Computed values

[PBE+D3(BJ)] beta-GaS, (0001)-plane biaxial strain: -0.75%: strain energy Es = 1.215 meV per atom, average of the two in-plane principal stresses (tension taken as positive) = -1.034 GPa
[PET-MAD-S 1.6 (machine-learned potential)] Ba2SrTi3O9 [Pm], -0.8% biaxial strain in the (001) plane: strain energy Es = 1.086 meV per atom, average of the two in-plane principal stresses (tension taken as positive) = -1.740 GPa
[PET-OMAD-S (machine-learned potential)] MoRu [#187], (0001)-plane biaxial strain: +2.4%: strain energy Es = 22.54 meV per atom, average of the two in-plane principal stresses (tension taken as positive) = 10.22 GPa
[DFT (PBE)] AgCuCl2 [P3m1], -1.2% biaxial strain in the (0001) plane: strain energy Es = 0.842 meV per atom, average of the two in-plane principal stresses (tension taken as positive) = -0.412 GPa
[SevenNet-0 (machine-learned potential)] AlV3O6 [R3], -1.2% uniaxial strain along [0001]: strain energy Es = 0.742 meV per atom, uniaxial stress (+ tensile, − compressive) = -1.897 GPa
[PET-OMat-S (machine-learned potential)] ZnSiN2 [#156], (0001)-plane biaxial strain: -1.2%: strain energy Es = 3.621 meV per atom, average of the two in-plane principal stresses (tension taken as positive) = -4.565 GPa
[MEAM (force field)] Fe2CoNi5 [Pmmm], -2.4% biaxial strain in the (100) plane: strain energy Es = 11.98 meV per atom, average of the two in-plane principal stresses (tension taken as positive) = -7.343 GPa
[DFT (PBEsol)] SiSn [#44], uniaxial ε_[100] = +2%, ε⊥ = 0: strain energy Es = 3.674 meV per atom, uniaxial stress (+ tensile, − compressive) = 2.179 GPa
[MEAM (force field)] MnFeCo2 [#99], uniaxial ε_[100] = +1%, ε⊥ = 0: strain energy Es = 0.976 meV per atom, uniaxial stress (+ tensile, − compressive) = 2.676 GPa
[PET-MAD-S 1.6 (machine-learned potential)] MgScS2I [#119], (001)-plane biaxial strain: +0.75%: strain energy Es = 0.549 meV per atom, average of the two in-plane principal stresses (tension taken as positive) = 0.328 GPa
[PET-MAD-S 1.6 (machine-learned potential)] wurtzite AlN [P63mc], +2.4% biaxial strain in the (0001) plane: strain energy Es = 15.51 meV per atom, average of the two in-plane principal stresses (tension taken as positive) = 9.515 GPa
[MACE-MPA-0 (machine-learned potential)] rhombohedral Fe2S3O12, (0001)-plane biaxial strain: -1%: strain energy Es = 0.617 meV per atom, average of the two in-plane principal stresses (tension taken as positive) = -0.713 GPa
[DFT (LDA)] C [#69], shear strain of +1.5% between the [010] and [001] directions: strain energy Es = -0.028 meV per atom, shearing stress = -0.065 GPa
[rigid-ion Morse (force field)] Mg2ZnO3 [#71], biaxially strained by +2% in the (010) plane, cell otherwise fixed: strain energy Es = 8.879 meV per atom, average of the two in-plane principal stresses (tension taken as positive) = 7.111 GPa
[SCAN] Cs2ZrF4Br2 [#123], uniaxial strain ε = +1% along [001] (remark: doubtful: it includes the strain energy of another functional's geometry): strain energy Es = 1.756 meV per atom
[DFT (PBEsol)] tetragonal perovskite PbTiO3, uniaxial strain ε = +1% along [001]: strain energy Es = -0.055 meV per atom, uniaxial stress (+ tensile, − compressive) = 0.130 GPa
[DFT (LDA)] YGa2AlN4 [Pm], -0.8% biaxial strain in the (001) plane: strain energy Es = 1.400 meV per atom, average of the two in-plane principal stresses (tension taken as positive) = -2.178 GPa
[GFN1-xTB (tight binding)] CuPt-ordered Ga2PAs, (0001)-plane biaxial strain: +2.25%: strain energy Es = 9.135 meV per atom, average of the two in-plane principal stresses (tension taken as positive) = 2.740 GPa
[PET-MAD-S 1.6+D3(BJ) (machine-learned potential)] W4Se5Te3 [#156], (0001)-plane biaxial strain: -0.75%: strain energy Es = 1.456 meV per atom, average of the two in-plane principal stresses (tension taken as positive) = -1.415 GPa
[PET-OMat-S (machine-learned potential)] Y2ScInN4 [#160], biaxially strained by +1% in the (11-20) plane, cell otherwise fixed: strain energy Es = 3.157 meV per atom, average of the two in-plane principal stresses (tension taken as positive) = 3.714 GPa
[RPBE] TiSiO4 [#65], uniaxial strain ε = -1.5% along [100]: strain energy Es = 2.686 meV per atom, uniaxial stress (+ tensile, − compressive) = -5.868 GPa
[PBEsol+D3] BPS4 [#23], (001)-plane biaxial strain: +1.2%: strain energy Es = 1.550 meV per atom, average of the two in-plane principal stresses (tension taken as positive) = 1.024 GPa
[PET-OMAD-S (machine-learned potential)] La2ReO5 [#87], uniaxial strain ε = -1% along [110]: strain energy Es = 0.633 meV per atom, uniaxial stress (+ tensile, − compressive) = -0.780 GPa
[rigid-ion Morse (force field)] BaSrTi2O6 [P4mm], +1.5% biaxial strain in the (001) plane (remark: doubtful): strain energy Es = 3.858 meV per atom, average of the two in-plane principal stresses (tension taken as positive) = 3.239 GPa